{"formula": "surface reaction CH₃CH₂I(ads) → CH₂CH₂I(ads) + H(ads) on Ru(0001) precovered with 1.9 ethylcyclopentadienyl groups per nm²", "case": "lateral cell area: 1.59 nm²", "xc": "RPBE//rev-vdW-DF2", "remark": "any barrier to entering the layer is left out; the saddle is mainly another motion than the bond's breaking; a reactant or product has no intact minimum; further bonds break past the saddle", "TS energy vs. gas-phase reactant [eV]": 0.03}
{"formula": "*SiH₃I → *SiH₃ + *I on C54-TiSi₂(111) (Si-terminated)", "xc": "rev-vdW-DF2", "remark": "this method missed its lab check; it probably has a faster way to split", "TS energy vs. gas-phase reactant [eV]": -0.12}
{"formula": "the reaction Al(CH3CH(CH2)CH3)3* → Al(CH3CH(CH2)CH3)2* + CH3CH(CH2)CH3* on Al-terminated Al3Ti(110)", "xc": "RPBE//rev-vdW-DF2", "TS energy vs. gas-phase reactant [eV]": 0.67}
{"formula": "dissociation of adsorbed SiH₂Cl₂ into adsorbed SiH₂Cl and Cl on Co(0001)", "xc": "optB88-vdW//rev-vdW-DF2", "remark": "the same calculation in rev-vdW-DF2 missed its lab check; it probably has a faster way to split; only an estimate, as no saddle converged; a reactant or product has no intact minimum", "TS energy vs. gas-phase reactant [eV]": -0.37}
{"formula": "reaction Mo(C6H6)2* → Mo(cyclo[CCHCHCHCHCH])(C6H6)* + H* on Mo(110) precovered with 4.6 H per nm²", "case": "lateral cell area: 1.75 nm²", "xc": "r2SCAN+rVV10//rev-vdW-DF2", "remark": "the same calculation in rev-vdW-DF2 missed its lab check on clean surfaces' barriers; any barrier to entering the layer is left out", "TS energy vs. gas-phase reactant [eV]": -1.44}
{"formula": "dissociation step Si₂Cl₆(a) → 2 SiCl₃(a) on PtSi(011) with an outermost Si layer (cell edges b < a < c)", "xc": "RPBE//rev-vdW-DF2", "remark": "DFT didn't follow the whole path", "TS energy vs. gas-phase reactant [eV]": 1.29}
{"formula": "reaction Rh(acac)(cod)* → Rh(cod)* + acac* on Rh(111) precovered with 3.8 NH per nm²", "case": "1.57 nm² cell, acac: acetylacetonate, cod: 1,5-cyclooctadiene", "xc": "r2SCAN+rVV10//rev-vdW-DF2", "remark": "the same calculation in rev-vdW-DF2 missed its lab check on clean surfaces' barriers; any barrier to entering the layer is left out; DFT didn't follow the whole path; the slab's lower magnetic state isn't used", "TS energy vs. gas-phase reactant [eV]": -2.18}
{"formula": "splitting of chemisorbed SiFI₃ into adsorbed SiFI₂ and an iodine adatom on Si-terminated NbSi₂(10-12)", "xc": "RPBE//rev-vdW-DF2", "TS energy vs. gas-phase reactant [eV]": 0.37}
{"formula": "the reaction Si2H6* → SiH3SiH2* + H* on Si-terminated tetragonal MoSi2(112) precovered with 16.9 Si per nm²", "case": "1.24 nm² cell", "xc": "rev-vdW-DF2", "remark": "this method missed its lab check on clean surfaces' barriers; the layer has a lower arrangement that the search missed; the surface itself rearranges; counts from the reactant's rearranged layer", "TS energy vs. gas-phase reactant [eV]": -0.11}
{"formula": "Al(Me-amd)(C₂H₅)₂* dissociation into Al(Me-amd)(C₂H₅)* and C₂H₅* on Al/Sc-terminated Al₃Sc(111)", "case": "Me-amd: N,N'-dimethylacetamidinate", "xc": "RPBE//rev-vdW-DF2", "TS energy vs. gas-phase reactant [eV]": 1.05}
{"formula": "H scission step BH₂OC(CF₃)(CHC(CF₃)(O))* → BHOC(CF₃)(CHC(CF₃)(O))* + H* on the (111) facet of Ir", "xc": "r2SCAN+rVV10//rev-vdW-DF2", "remark": "the same calculation in rev-vdW-DF2 missed its lab check; the saddle has no imaginary mode on a rigid slab; the barrier may be too low, as DFT didn't follow the whole path; the barrier may be far too high, as the path may not begin at the reactant's lowest pose", "TS energy vs. gas-phase reactant [eV]": -2.40}
{"formula": "reaction Al(acac)I2* → AlI2* + acac* on Al-terminated θ-CuAl2(001)", "case": "acac: acetylacetonate", "xc": "r2SCAN+rVV10//rev-vdW-DF2", "remark": "the same calculation in rev-vdW-DF2 missed its lab check; DFT didn't follow the whole path", "TS energy vs. gas-phase reactant [eV]": -1.35}
{"formula": "*AlHF₂ → *AlHF + *F on the Al/Ir-terminated IrAl(110) facet", "xc": "rev-vdW-DF2", "remark": "this method missed its lab check; the saddle has no imaginary mode on a rigid slab", "TS energy vs. gas-phase reactant [eV]": -1.91}
{"formula": "the reaction cyclo[CH(CH2CH3)CH2CH2CH2CH2]* → cyclo[C(CH2CH3)CH2CH2CH2CH2]* + H* on Si-terminated CoSi2(111)", "xc": "RPBE//rev-vdW-DF2", "TS energy vs. gas-phase reactant [eV]": 1.84}
{"formula": "cyclo[CH₂CH₂CH₂CH₂CH₂](a) → cyclo[CH₂CH₂CH₂CH₂CH](a) + H(a) step on a RuAl(100) slab with Al termination", "xc": "RPBE//rev-vdW-DF2", "TS energy vs. gas-phase reactant [eV]": 1.71}
{"formula": "Al(CH₂CHCH₂)(C₂H₅)₂(ads) → Al(CH₂CHCH₂)(C₂H₅)(ads) + C₂H₅(ads) on mixed-terminated (Al/Co) CoAl(110)", "xc": "r2SCAN+rVV10//rev-vdW-DF2", "remark": "the same calculation in rev-vdW-DF2 missed its lab check; close to its periodic image, so may depend on the cell's size; the barrier may be far too high, as the path may not begin at the reactant's lowest pose; the path may not begin at the reactant's pose; the slab's lower magnetic state isn't used", "TS energy vs. gas-phase reactant [eV]": -2.95}
{"formula": "the reaction RuO3* → RuO2* + O* on Ru/Si-terminated CsCl-type RuSi(110)", "xc": "rev-vdW-DF2", "remark": "this method missed its lab check; the surface itself rearranges; only an estimate, as no saddle converged; a reactant or product has no intact minimum", "TS energy vs. gas-phase reactant [eV]": -4.09}
{"formula": "the reaction cyclo[CH2CH2CH2CH2CH2]* → cyclo[CH2CH2CH2CH2CH]* + H* on Si-terminated TaSi2(10-12)", "xc": "RPBE//rev-vdW-DF2", "remark": "the barrier may be too low, as DFT didn't follow the whole path", "TS energy vs. gas-phase reactant [eV]": 1.77}
{"formula": "the reaction SiI3N(C(CH3)(NCH(CH3)2))(CH(CH3)2)* → iPr-amd* + SiI3* on Ni/Si-terminated NiSi(111)", "case": "iPr-amd: N,N'-diisopropylacetamidinate", "xc": "r2SCAN+rVV10//rev-vdW-DF2", "remark": "the same calculation in rev-vdW-DF2 missed its lab check; only an estimate, as no saddle converged", "TS energy vs. gas-phase reactant [eV]": -0.79}
{"formula": "*N₂H₄ → *NH₂NH + *H on the Hf/N-terminated HfN(100) facet", "xc": "optB88-vdW//rev-vdW-DF2", "remark": "the same calculation in rev-vdW-DF2 missed its lab check; the barrier may be too low, as DFT didn't follow the whole path", "TS energy vs. gas-phase reactant [eV]": -0.79}
{"formula": "*AlF₂I → *AlFI + *F on the Al/Ni-terminated NiAl(110) facet", "xc": "r2SCAN+rVV10//rev-vdW-DF2", "remark": "the same calculation in rev-vdW-DF2 missed its lab check; the top lies below the separated reactants or products", "TS energy vs. gas-phase reactant [eV]": -1.52}